[RPBE on rescaled rev-vdW-DF2 geometries] Sb in place of one Mo atom in the top plane of the Mo(111) surface (remark: the same calculation in rev-vdW-DF2 missed its lab check on pure metals): substitution energy (Sb taken from gaseous SbH3 minus 3/2 H2, Mo returned to solid Mo) = -3.10 eV, segregation energy (from the like site 5.2 Å deep, negative if this site is favored) = -3.28 eV
[rev-vdW-DF2] Sc in place of one Ru atom 2.2 Å below the Ru/Si-terminated CsCl-type RuSi(110) surface (remark: this method missed its lab check on pure metals): substitution energy (Sc taken from solid Sc, Ru returned to solid Ru) = 0.53 eV, segregation energy (from the like site 4.2 Å deep, negative if this site is favored) = -0.67 eV
[r2SCAN+rVV10 on rescaled rev-vdW-DF2 geometries] W in place of one Ru atom 0.3 Å below the Ru(10-11) surface (remark: the same calculation in rev-vdW-DF2 missed its lab check on pure metals): substitution energy (W taken from solid W, Ru returned to solid Ru) = 0.08 eV, segregation energy (from the like site 4.4 Å deep, negative if this site is favored) = 0.30 eV
[rev-vdW-DF2] Zr substituting for one Si atom at a depth of 2.3 Å in Mo/Si-terminated tetragonal MoSi2(110), Zr relaxes off the site (remark: this method missed its lab check on pure metals; a host atom moved far off its site): substitution energy (Zr taken from solid Zr, Si returned to solid Si) = 1.35 eV, segregation energy (from the like site 4.5 Å deep, negative if this site is favored) = -0.46 eV
[rev-vdW-DF2] Si/Ti-terminated C54-TiSi2(131) with one Si atom 0.5 Å below the surface replaced by Pd, axes a < b < c (remark: this method missed its lab check on pure metals): substitution energy (Pd taken from solid Pd, Si returned to solid Si) = -0.11 eV, segregation energy (from the like site 4.6 Å deep, negative if this site is favored) = -1.24 eV
[rev-vdW-DF2] Co-for-N substitution at one site 2.1 Å below the TiN(100) surface (remark: this method missed its lab check on pure metals; a lower state may have been missed; a lower magnetic state may have been missed): substitution energy (Co taken from ferromagnetic solid Co, N returned to gaseous NH3 minus 3/2 H2) = 4.87 eV
[r2SCAN+rVV10 on rescaled rev-vdW-DF2 geometries] substitutional Ni on the Ta site 0.9 Å below the N-terminated ε-TaN(10-11) surface (remark: the same calculation in rev-vdW-DF2 missed its lab check on pure metals; a host atom moved far off its site): substitution energy (Ni taken from ferromagnetic solid Ni, Ta returned to solid Ta) = 2.29 eV, segregation energy (from the like site 3.3 Å deep, negative if this site is favored) = -1.11 eV
[BEEF-vdW on rescaled rev-vdW-DF2 geometries] Sc in place of one Ir atom 3.8 Å below the Ir(100) surface (remark: the same calculation in rev-vdW-DF2 missed its lab check on pure metals; the real surface reconstructs, unlike this one): substitution energy (Sc taken from solid Sc, Ir returned to solid Ir) = -1.92 eV